We ran DFT-PBEsol on an isolated sheet of Zr₂TiS₆ (-2.4% uniaxial strain in its plane, at right angles to a shortest lattice vector) and found that its calculated smallest direct gap is 0.462 eV.
We ran DFT-PBEsol on Hf5S8Se2 in P-3m1 and found that its calculated smallest direct gap is 1.330 eV.